Relaxed structures from a DFT study of Sb on Si's site next to Zn on Si's site in Si (Fd-3m)

They can include metastable forms and reference structures, such as a clean host or a free molecule. Learned potentials proposed many of the starting structures, and made any amorphous part.

A periodic cell (SbSi254Zn, net moment 1 μB), relaxed in HSE06:
256
Lattice="-10.8781 10.8781 10.8781 10.8781 -10.8781 10.8781 10.8781 10.8781 -10.8781" pbc="T T T"
Si 10.891 8.166 -8.127
Si 6.798 9.516 -6.796
Si 9.493 12.227 -6.765
Si 12.209 9.496 -6.696
Si 10.878 5.439 -5.436
Si 13.574 8.125 -5.402
Si 8.157 8.157 -5.435
Si 5.438 10.878 -5.438
Si 10.846 10.861 -5.398
Si 8.141 13.6 -5.422
Si 14.957 4.082 -4.081
Si 6.797 6.798 -4.079
Si 4.078 9.52 -4.08
Si 6.787 12.236 -4.066
Si 12.239 6.767 -4.046
Si 9.488 9.517 -4.048
Si 10.881 2.719 -2.72
Si 8.161 5.44 -2.721
Si 13.597 5.417 -2.697
Si 5.439 8.161 -2.719
Si 10.875 8.154 -2.715
Si 2.72 10.88 -2.719
Si 8.138 10.877 -2.697
Si 5.432 13.598 -2.713
Si 2.721 16.313 -2.723
Si 14.956 1.359 -1.361
Si 6.804 4.079 -1.362
Si 17.67 4.083 -1.364
Si 4.079 6.803 -1.363
Si 9.518 6.798 -1.355
Si 14.956 6.796 -1.357
Si 1.36 9.52 -1.36
Si 12.235 9.516 -1.358
Si 4.074 12.239 -1.354
Si 9.514 12.237 -1.355
Si 1.36 14.964 -1.356
Si 6.798 14.956 -1.358
Si 4.08 17.674 -1.364
Si 1.378 20.373 -1.372
Si 12.238 4.065 -1.346
Si 6.785 9.519 -1.345
Si 2.796 2.827 -0.118
Si 10.879 0 0.001
Si 8.166 2.72 -0.003
Si 13.598 2.711 0.008
Si 19.022 2.72 -0.002
Si 10.88 5.438 0.002
Si 16.313 5.44 0.002
Si 5.455 5.454 -0.005
Si 2.721 8.161 -0.001
Si 8.162 8.163 0.002
Si 0.004 10.879 0.004
Si 5.431 10.88 0.009
Si 2.718 13.602 0.002
Si 0.009 16.33 0.009
Si 6.81 1.351 1.348
Si 14.957 -1.361 1.359
Sb 1.395 1.349 1.395
Si 12.238 1.355 1.363
Si 17.669 1.358 1.36
Si 4.101 4.103 1.36
Si 9.522 4.079 1.359
Si 14.956 4.078 1.361
Si 1.358 6.805 1.358
Si 6.808 6.807 1.362
Si 12.239 6.799 1.36
Si -1.36 9.52 1.36
Si 4.076 9.519 1.364
Si 9.52 9.521 1.361
Si 1.36 12.241 1.36
Si 6.797 12.239 1.362
Si -1.356 14.964 1.36
Si 4.079 14.962 1.36
Si 1.371 17.698 1.371
Si -1.371 20.373 1.378
Si 10.879 -2.719 2.719
Si 8.162 -0.004 2.72
Si 13.598 -0.001 2.719
Si 19.03 0.002 2.72
Si 5.446 2.709 2.705
Si 10.879 2.717 2.72
Si 16.314 2.72 2.721
Si 2.716 5.443 2.716
Si 8.163 5.44 2.717
Si 13.597 5.439 2.72
Si -0.001 8.161 2.721
Si 5.439 8.158 2.72
Si 10.879 8.158 2.718
Si -2.719 10.88 2.72
Si 2.717 10.88 2.717
Si 8.157 10.878 2.719
Si 0.002 13.602 2.718
Si 5.437 13.601 2.719
Si -2.723 16.313 2.721
Si 2.723 16.323 2.723
Zn 2.844 -0.213 2.843
Si -0.117 2.827 2.796
Si 4.077 -4.064 4.078
Si 14.958 -4.078 4.077
Si 6.804 -1.374 4.071
Si 12.237 -1.355 4.075
Si 9.52 1.357 4.078
Si 14.957 1.358 4.079
Si 1.36 4.103 4.101
Si 6.804 4.079 4.076
Si 12.239 4.076 4.077
Si 17.671 4.081 4.081
Si -1.363 6.803 4.079
Si 4.079 6.798 4.079
Si 9.52 6.798 4.08
Si -4.079 9.52 4.078
Si 1.364 9.519 4.076
Si 6.798 9.518 4.079
Si -1.355 12.239 4.074
Si 4.074 12.241 4.074
Si 1.36 14.962 4.079
Si -1.364 17.674 4.08
Si 4.156 1.402 4.156
Si 5.434 -5.432 5.434
Si 8.162 -2.721 5.439
Si 13.599 -2.709 5.429
Si 10.879 0.001 5.441
Si 2.705 2.709 5.446
Si 8.156 2.712 5.437
Si 13.597 2.717 5.438
Si 5.435 5.431 5.435
Si 10.877 5.433 5.435
Si 16.314 5.44 5.44
Si -2.719 8.161 5.439
Si 2.72 8.158 5.439
Si 8.157 8.155 5.437
Si 13.596 8.158 5.439
Si -5.438 10.878 5.438
Si 0.009 10.88 5.431
Si 5.429 10.878 5.429
Si 10.875 10.876 5.436
Si -2.714 13.598 5.432
Si 2.719 13.601 5.438
Si 8.154 13.598 5.435
Si 5.459 -0.022 5.46
Si -0.005 5.454 5.455
Si 6.797 -4.078 6.797
Si 12.237 -4.062 6.78
Si 4.071 -1.374 6.804
Si 9.52 -1.36 6.799
Si 1.348 1.351 6.81
Si 6.814 1.353 6.814
Si 12.238 1.361 6.801
Si -1.362 4.079 6.804
Si 4.076 4.079 6.804
Si 9.517 4.076 6.798
Si 14.956 4.076 6.797
Si -4.079 6.798 6.797
Si 1.362 6.807 6.808
Si 6.797 6.794 6.797
Si 12.239 6.79 6.793
Si -6.796 9.516 6.798
Si -1.345 9.519 6.785
Si 4.079 9.518 6.798
Si 9.518 9.515 6.797
Si -4.066 12.236 6.787
Si 1.362 12.239 6.797
Si 6.783 12.239 6.783
Si -1.358 14.956 6.798
Si 13.601 -5.411 8.129
Si 10.88 8.147 8.15
Si -2.697 10.877 8.138
Si 8.133 10.874 8.133
Si -5.422 13.6 8.14
Si 8.156 -5.438 8.156
Si 5.439 -2.721 8.163
Si 10.88 -2.717 8.157
Si 2.72 -0.004 8.162
Si 8.171 -0.004 8.171
Si -0.003 2.72 8.166
Si 5.437 2.712 8.156
Si 10.879 2.722 8.161
Si -2.721 5.44 8.161
Si 2.717 5.44 8.163
Si 8.158 5.436 8.158
Si -5.435 8.157 8.157
Si 0.002 8.163 8.162
Si 5.437 8.155 8.157
Si 2.719 10.878 8.157
Si 5.435 13.598 8.154
Si 12.227 -6.755 9.47
Si 9.515 -4.075 9.515
Si 6.799 -1.36 9.521
Si 4.078 1.357 9.52
Si 9.525 1.362 9.525
Si 1.359 4.079 9.522
Si 6.798 4.076 9.517
Si -1.355 6.798 9.518
Si 4.08 6.799 9.52
Si 9.521 6.797 9.521
Si -4.048 9.518 9.488
Si 1.361 9.521 9.52
Si 6.797 9.515 9.518
Si -6.766 12.227 9.493
Si -1.355 12.237 9.514
Si 9.478 12.249 9.478
Si 10.777 10.806 10.777
Si -5.398 10.861 10.846
Si 10.876 -5.429 10.876
Si 2.719 -2.72 10.879
Si 8.157 -2.717 10.88
Si 0.001 0 10.879
Si 5.441 0.001 10.879
Si -2.72 2.719 10.881
Si 2.72 2.717 10.879
Si 8.161 2.722 10.879
Si -5.436 5.439 10.878
Si 0.002 5.438 10.88
Si 5.435 5.433 10.877
Si 8.15 8.147 10.88
Si -8.128 8.166 10.891
Si -2.716 8.154 10.875
Si 2.718 8.158 10.879
Si 5.436 10.876 10.875
Si 9.47 -6.755 12.227
Si 6.781 -4.062 12.237
Si 4.075 -1.355 12.237
Si 1.363 1.355 12.238
Si 6.801 1.361 12.238
Si -1.346 4.065 12.238
Si 4.077 4.076 12.239
Si -4.046 6.767 12.239
Si 1.36 6.799 12.239
Si 6.793 6.79 12.239
Si -6.695 9.495 12.208
Si -1.358 9.516 12.235
Si 8.129 -5.412 13.601
Si 5.429 -2.709 13.6
Si 2.719 -0.001 13.598
Si 0.008 2.711 13.598
Si 5.438 2.717 13.597
Si -2.697 5.417 13.597
Si 2.72 5.439 13.597
Si -5.402 8.125 13.574
Si 5.439 8.158 13.596
Si 4.077 -4.078 14.958
Si 1.359 -1.361 14.957
Si -1.361 1.359 14.956
Si 4.079 1.358 14.957
Si -4.081 4.082 14.957
Si 1.361 4.079 14.956
Si 6.797 4.076 14.956
Si -1.357 6.796 14.956
Si 2.721 2.72 16.314
Si 0.002 5.44 16.313
Si 5.44 5.44 16.313
Si 1.36 1.358 17.669
Si -1.364 4.083 17.67
Si 4.081 4.081 17.671
Si 2.72 0.002 19.03
Si -0.002 2.72 19.022

A periodic cell (SbSi254Zn, charge -1), relaxed in HSE06:
256
Lattice="-10.8781 10.8781 10.8781 10.8781 -10.8781 10.8781 10.8781 10.8781 -10.8781" pbc="T T T"
Si 9.519 9.519 -9.518
Si 6.797 9.517 -6.798
Si 9.509 12.238 -6.799
Si 12.139 9.443 -6.701
Si 13.612 8.126 -5.426
Si 8.156 8.156 -5.439
Si 5.438 10.878 -5.439
Si 10.84 10.883 -5.402
Si 6.797 6.798 -4.08
Si 12.239 6.786 -4.069
Si 4.078 9.518 -4.08
Si 9.493 9.516 -4.055
Si 6.795 12.239 -4.076
Si 8.159 5.439 -2.721
Si 13.6 5.428 -2.713
Si 5.438 8.158 -2.719
Si 10.878 8.156 -2.718
Si 2.721 10.88 -2.72
Si 8.143 10.879 -2.704
Si 5.439 13.601 -2.719
Si 14.956 1.353 -1.355
Si 6.802 4.076 -1.364
Si 12.239 4.075 -1.356
Si 17.675 4.079 -1.361
Si 4.08 6.797 -1.36
Si 9.519 6.798 -1.359
Si 1.367 9.519 -1.355
Si 6.789 9.517 -1.351
Si 4.078 12.241 -1.36
Si 9.515 12.239 -1.357
Si 4.048 17.658 -1.379
Si 10.873 -0.001 -0.001
Si 2.734 2.733 -0.033
Si 8.177 2.735 0.004
Si 13.597 2.715 0.003
Si 19.034 2.72 -0.003
Si 5.442 5.436 -0.003
Si 10.889 5.448 0.001
Si 2.723 8.158 0.001
Si 8.158 8.158 0.001
Si 0.004 10.879 0.003
Si 5.435 10.881 0.003
Si 2.721 13.603 -0.001
Si 2.691 19 -0.038
Si 6.815 1.364 1.328
Si 1.261 1.458 1.284
Si 1.355 17.66 1.328
Si 14.957 -1.36 1.359
Si 12.234 1.357 1.359
Si 17.676 1.361 1.358
Si 4.079 4.079 1.36
Si 9.534 4.092 1.355
Si 14.956 4.079 1.359
Si 1.359 6.8 1.358
Si 6.799 6.797 1.359
Si 12.245 6.804 1.36
Si -1.36 9.519 1.359
Si 4.079 9.519 1.359
Si 9.518 9.518 1.36
Si 1.363 12.241 1.359
Si 6.798 12.241 1.36
Si 4.081 14.965 1.357
Si 10.873 -2.72 2.718
Sb 2.763 -0.044 2.675
Si 8.147 -0.003 2.716
Si 13.595 -0.004 2.715
Si 19.033 -0.002 2.717
Si 5.471 2.733 2.705
Si 10.877 2.719 2.719
Si 16.317 2.72 2.719
Si -0.038 2.758 2.724
Si 2.721 5.442 2.717
Si 8.17 5.447 2.716
Si 13.599 5.439 2.721
Si 0 8.159 2.719
Si 5.437 8.158 2.715
Si 10.882 8.162 2.72
Si -2.72 10.877 2.72
Si 2.723 10.88 2.715
Si 8.158 10.88 2.718
Si 0.001 13.599 2.719
Si 5.439 13.603 2.718
Si 2.723 16.328 2.716
Si -0.014 19.004 2.705
Si 14.956 -4.074 4.072
Si 6.815 -1.391 4.083
Si 12.234 -1.36 4.076
Si 9.514 1.353 4.072
Si 14.956 1.351 4.071
Si 1.359 4.088 4.079
Si 6.812 4.091 4.078
Si 12.237 4.076 4.077
Si -1.363 6.802 4.08
Si 4.08 6.8 4.08
Si 9.523 6.803 4.078
Si -4.08 9.519 4.082
Si 1.368 9.519 4.07
Si 6.793 9.519 4.072
Si -1.357 12.238 4.076
Si 4.08 12.241 4.076
Si 1.366 14.962 4.072
Si -1.371 17.664 4.078
Si 4.154 1.458 4.177
Si 13.597 -2.716 5.434
Si 10.877 0 5.438
Si -2.723 2.722 5.441
Si 8.163 2.718 5.437
Si 13.598 2.707 5.426
Si -5.439 5.44 5.442
Si -0.003 5.442 5.441
Si 5.442 5.442 5.439
Si 10.88 5.44 5.437
Si -2.721 8.158 5.442
Si 2.719 8.159 5.439
Si 8.15 8.16 5.427
Si -5.439 10.877 5.444
Si 0.012 10.878 5.426
Si 5.435 10.879 5.434
Si -2.72 13.595 5.437
Si 2.72 13.599 5.438
Si 0.001 16.313 5.437
Si 8.177 -2.715 5.455
Si 5.471 -0.014 5.452
Si 2.714 2.757 5.477
Si 5.434 16.299 5.455
Si 6.802 -4.083 6.795
Si 12.239 -4.075 6.794
Si 4.079 -1.359 6.798
Si 9.534 -1.364 6.811
Si 1.359 1.36 6.807
Si 6.812 1.359 6.809
Si 12.237 1.358 6.795
Si -1.364 4.083 6.802
Si 4.082 4.104 6.823
Si 9.52 4.078 6.797
Si 14.955 4.061 6.78
Si -4.087 6.807 6.807
Si 1.359 6.802 6.802
Si 6.799 6.8 6.798
Si 12.237 6.795 6.799
Si -6.797 9.516 6.806
Si -1.341 9.521 6.78
Si 4.079 9.519 6.798
Si 9.506 9.515 6.783
Si -4.075 12.238 6.799
Si 1.362 12.238 6.795
Si 6.795 12.237 6.794
Si 4.083 14.942 6.811
Si -1.359 14.955 6.797
Si 13.6 -5.432 8.147
Si 13.606 5.415 8.134
Si 10.862 8.164 8.14
Si -2.696 10.87 8.134
Si 8.151 10.875 8.147
Si -5.444 13.614 8.14
Si 8.159 -5.44 8.158
Si 5.441 -2.722 8.155
Si 10.889 -2.718 8.167
Si 2.721 -0.002 8.161
Si 8.17 -0.003 8.165
Si -0.003 2.722 8.162
Si 5.441 2.72 8.161
Si 10.88 2.718 8.159
Si -2.724 5.443 8.162
Si 8.159 5.439 8.158
Si 2.719 5.455 8.174
Si -5.442 8.162 8.178
Si -0.004 8.158 8.159
Si 5.439 8.16 8.159
Si -8.155 10.875 8.169
Si 2.718 10.877 8.158
Si 0.001 13.596 8.159
Si 5.438 13.586 8.167
Si 12.239 -6.788 9.505
Si 4.08 -4.08 9.516
Si 9.519 -4.078 9.517
Si 1.359 -1.361 9.519
Si 6.799 -1.36 9.516
Si 4.08 1.361 9.519
Si 9.523 1.358 9.522
Si -4.087 4.088 9.526
Si 1.359 4.083 9.521
Si 6.799 4.079 9.519
Si 12.237 4.08 9.514
Si -1.369 6.807 9.526
Si 4.08 6.808 9.527
Si 9.522 6.796 9.515
Si -4.061 9.55 9.499
Si 1.356 9.519 9.518
Si 6.8 9.518 9.518
Si 12.234 9.487 9.501
Si -6.768 12.242 9.501
Si -1.361 12.238 9.514
Si 9.507 12.237 9.505
Si -5.402 10.906 10.841
Si 10.864 10.864 10.845
Si 5.438 -5.439 10.877
Si 10.878 -5.437 10.875
Si 2.723 -2.718 10.877
Si 8.158 -2.718 10.877
Si 0 0 10.878
Si 5.437 -0.004 10.877
Si -2.721 2.723 10.877
Si 2.719 2.72 10.878
Si 8.15 2.708 10.879
Si -0.004 5.44 10.877
Si 5.439 5.44 10.879
Si 10.862 5.421 10.883
Si -5.442 5.459 10.881
Si -2.739 8.162 10.881
Si 2.716 8.162 10.881
Si 8.162 8.156 10.875
Si 5.439 10.874 10.879
Zn -6.628 9.346 12.065
Si 9.493 -6.774 12.235
Si 6.789 -4.07 12.236
Si 4.079 -1.36 12.238
Si 1.368 1.352 12.238
Si 6.793 1.353 12.238
Si -1.341 4.061 12.24
Si 4.079 4.079 12.238
Si 9.506 4.064 12.233
Si 1.356 6.799 12.238
Si 6.8 6.799 12.237
Si -1.368 9.516 12.235
Si -4.061 6.781 12.269
Si 8.143 -5.423 13.598
Si 5.435 -2.716 13.6
Si 2.723 -0.004 13.599
Si 0.012 2.707 13.597
Si 5.435 2.715 13.598
Si -2.696 5.415 13.589
Si 2.718 5.439 13.596
Si 8.151 5.428 13.594
Si -5.403 8.122 13.625
Si 5.439 8.16 13.593
Si 6.795 -6.795 14.958
Si 4.078 -4.079 14.96
Si 1.363 -1.36 14.96
Si -1.357 1.358 14.957
Si 4.08 1.357 14.96
Si -4.075 4.08 14.957
Si 1.362 4.076 14.957
Si 6.795 4.075 14.956
Si -6.768 6.782 14.961
Si -1.361 6.795 14.957
Si 2.721 -2.72 16.322
Si 0.001 0 16.318
Si -2.72 2.718 16.315
Si 2.72 2.719 16.318
Si 0.001 5.44 16.315
Si 5.438 5.447 16.305
Si 1.366 1.353 17.681
Si -1.359 4.078 17.675
Si 4.083 4.092 17.661
Si 0.001 2.718 19.032

A periodic cell (SbSi254Zn, net moment 1 μB), relaxed in DD-r2SCAN (8.5% exact exchange):
256
Lattice="-10.8755 10.8755 10.8755 10.8755 -10.8755 10.8755 10.8755 10.8755 -10.8755" pbc="T T T"
Si 10.889 8.166 -8.127
Si 9.513 6.796 -6.796
Si 6.796 9.514 -6.795
Si 9.491 12.224 -6.764
Si 12.214 9.5 -6.704
Si 10.875 5.439 -5.434
Si 13.572 8.127 -5.404
Si 8.155 8.156 -5.434
Si 5.436 10.876 -5.437
Si 10.847 10.857 -5.4
Si 8.138 13.597 -5.421
Si 9.517 4.077 -4.079
Si 14.952 4.081 -4.08
Si 6.795 6.796 -4.077
Si 4.077 9.518 -4.078
Si 6.785 12.233 -4.065
Si 12.236 6.769 -4.047
Si 9.488 9.516 -4.049
Si 10.878 2.718 -2.719
Si 8.159 5.439 -2.72
Si 13.593 5.418 -2.698
Si 5.437 8.159 -2.718
Si 10.872 8.153 -2.715
Si 2.718 10.877 -2.717
Si 8.137 10.875 -2.698
Si 5.431 13.595 -2.712
Si 2.72 16.311 -2.721
Si 14.952 1.359 -1.361
Si 6.802 4.078 -1.361
Si 17.665 4.082 -1.364
Si 4.078 6.801 -1.362
Si 9.515 6.796 -1.355
Si 14.952 6.795 -1.357
Si 1.359 9.517 -1.359
Si 12.232 9.514 -1.358
Si 4.073 12.236 -1.354
Si 9.511 12.234 -1.355
Si 1.359 14.96 -1.356
Si 6.795 14.953 -1.358
Si 1.375 20.369 -1.372
Si 12.235 4.066 -1.347
Si 6.784 9.517 -1.345
Si 2.794 2.824 -0.115
Si 10.875 0 0.001
Si 8.162 2.718 -0.002
Si 13.594 2.711 0.008
Si 19.017 2.72 -0.002
Si 10.877 5.436 0.002
Si 16.309 5.439 0.002
Si 5.453 5.452 -0.004
Si 2.719 8.159 -0.001
Si 8.159 8.161 0.002
Si 0.003 10.876 0.004
Si 5.429 10.877 0.009
Si 2.717 13.598 0.003
Si 0.008 16.326 0.009
Si 6.806 1.351 1.349
Si 14.953 -1.361 1.359
Sb 1.397 1.339 1.398
Si 12.234 1.356 1.363
Si 17.664 1.358 1.36
Si 4.1 4.099 1.361
Si 9.519 4.077 1.359
Si 14.951 4.078 1.361
Si 1.358 6.802 1.358
Si 6.805 6.805 1.362
Si 12.235 6.797 1.36
Si -1.36 9.517 1.36
Si 4.075 9.516 1.364
Si 9.517 9.519 1.361
Si 1.359 12.238 1.36
Si 6.794 12.236 1.362
Si -1.356 14.96 1.36
Si 4.077 14.959 1.36
Si 1.37 17.693 1.371
Si -1.373 20.369 1.376
Si 10.875 -2.719 2.719
Si 16.313 -2.719 2.718
Si 8.158 -0.004 2.72
Si 13.594 0 2.718
Si 19.025 0.003 2.719
Si 5.44 2.704 2.71
Si 10.876 2.717 2.719
Si 16.309 2.72 2.721
Si 2.715 5.44 2.716
Si 8.16 5.437 2.717
Si 13.593 5.438 2.72
Si -0.001 8.159 2.72
Si 5.437 8.156 2.719
Si 10.875 8.156 2.718
Si -2.718 10.877 2.719
Si 2.716 10.877 2.717
Si 8.155 10.876 2.719
Si 0.002 13.598 2.718
Si 5.436 13.598 2.718
Si -2.722 16.311 2.721
Si 2.722 16.32 2.723
Zn 2.844 -0.204 2.845
Si -0.116 2.824 2.795
Si 4.077 -4.063 4.078
Si 14.953 -4.077 4.077
Si 6.802 -1.372 4.073
Si 12.233 -1.355 4.074
Si 4.142 1.384 4.143
Si 9.517 1.356 4.077
Si 14.952 1.358 4.079
Si 1.361 4.099 4.101
Si 6.8 4.077 4.075
Si 12.235 4.075 4.077
Si 17.666 4.08 4.081
Si -1.362 6.801 4.079
Si 4.078 6.796 4.078
Si 9.517 6.796 4.079
Si -4.079 9.518 4.078
Si 1.363 9.516 4.075
Si 6.795 9.516 4.078
Si 12.234 9.515 4.078
Si -1.355 12.236 4.074
Si 4.072 12.238 4.073
Si 9.514 12.235 4.077
Si 1.359 14.959 4.078
Si 5.432 -5.431 5.433
Si 16.314 -5.437 5.435
Si 8.16 -2.721 5.438
Si 13.596 -2.709 5.428
Si 10.876 0.001 5.44
Si 2.709 2.704 5.441
Si 8.154 2.712 5.436
Si 13.593 2.717 5.437
Si 5.433 5.429 5.434
Si 10.874 5.432 5.434
Si 16.309 5.439 5.439
Si -2.719 8.159 5.438
Si 2.718 8.156 5.438
Si 8.154 8.153 5.435
Si 13.592 8.156 5.438
Si -5.437 10.876 5.437
Si 0.008 10.877 5.43
Si 5.427 10.875 5.428
Si 10.872 10.873 5.435
Si -2.713 13.595 5.431
Si 2.717 13.598 5.436
Si 8.152 13.595 5.433
Si 5.457 -0.018 5.457
Si -0.005 5.452 5.454
Si 6.795 -4.077 6.796
Si 12.234 -4.062 6.78
Si 4.072 -1.372 6.803
Si 9.518 -1.36 6.798
Si 1.348 1.351 6.807
Si 6.813 1.353 6.814
Si 12.235 1.361 6.799
Si -1.362 4.078 6.803
Si 4.074 4.076 6.801
Si 9.515 4.076 6.797
Si 14.952 4.076 6.797
Si -4.078 6.796 6.796
Si 1.361 6.805 6.806
Si 6.795 6.793 6.796
Si 12.236 6.788 6.791
Si -6.795 9.514 6.797
Si -1.346 9.517 6.785
Si 4.077 9.516 6.796
Si 9.514 9.513 6.795
Si -4.066 12.233 6.786
Si 1.361 12.236 6.795
Si 6.78 12.237 6.781
Si 13.597 -5.411 8.128
Si 10.876 8.145 8.147
Si -2.699 10.875 8.138
Si 8.13 10.872 8.131
Si -5.422 13.597 8.139
Si 8.154 -5.437 8.155
Si 5.437 -2.721 8.161
Si 10.877 -2.717 8.156
Si 2.719 -0.004 8.159
Si 8.168 -0.004 8.169
Si -0.003 2.718 8.163
Si 5.435 2.712 8.155
Si 10.876 2.721 8.16
Si -2.721 5.439 8.16
Si 2.716 5.437 8.16
Si 8.155 5.435 8.156
Si -5.434 8.156 8.156
Si 0.001 8.161 8.16
Si 5.435 8.153 8.154
Si 2.718 10.876 8.155
Si 5.432 13.595 8.153
Si 12.224 -6.755 9.47
Si 9.512 -4.074 9.513
Si 6.797 -1.36 9.519
Si 4.076 1.356 9.518
Si 9.522 1.362 9.523
Si 1.358 4.077 9.52
Si 6.796 4.076 9.515
Si -6.797 6.796 9.514
Si -1.356 6.796 9.516
Si 4.078 6.796 9.518
Si 9.518 6.795 9.518
Si -4.05 9.516 9.489
Si 1.36 9.519 9.518
Si 6.794 9.513 9.515
Si -6.765 12.224 9.492
Si -1.356 12.234 9.512
Si 9.475 12.246 9.476
Si 10.772 10.803 10.773
Si -5.401 10.857 10.848
Si 10.873 -5.429 10.874
Si 2.718 -2.719 10.876
Si 8.155 -2.716 10.878
Si 0 0 10.876
Si 5.439 0.001 10.877
Si -2.72 2.718 10.878
Si 2.719 2.717 10.876
Si 8.159 2.721 10.877
Si -5.435 5.439 10.876
Si 0.001 5.436 10.877
Si 5.433 5.432 10.875
Si 8.146 8.145 10.877
Si -8.128 8.166 10.89
Si -2.716 8.153 10.873
Si 2.717 8.156 10.876
Si 5.434 10.873 10.873
Si 9.469 -6.755 12.225
Si 6.779 -4.062 12.235
Si 4.074 -1.355 12.234
Si 1.362 1.356 12.235
Si 6.799 1.361 12.235
Si -1.347 4.065 12.236
Si 4.076 4.075 12.236
Si -4.048 6.769 12.237
Si 1.359 6.797 12.236
Si 6.79 6.788 12.237
Si -6.705 9.5 12.215
Si -1.359 9.514 12.233
Si 8.127 -5.411 13.598
Si 5.427 -2.709 13.596
Si 2.717 0 13.595
Si 0.007 2.711 13.595
Si 5.437 2.717 13.594
Si -2.699 5.418 13.594
Si 2.719 5.438 13.594
Si -5.405 8.127 13.573
Si 4.076 -4.077 14.954
Si 4.078 1.358 14.953
Si -4.08 4.081 14.953
Si 1.36 4.078 14.952
Si 6.796 4.076 14.953
Si -1.358 6.795 14.952
Si 2.72 2.719 16.31
Si 0.002 5.439 16.31
Si 1.359 1.358 17.665
Si -1.364 4.082 17.666
Si 4.08 4.08 17.667
Si 2.718 0.003 19.026
Si -0.003 2.72 19.018
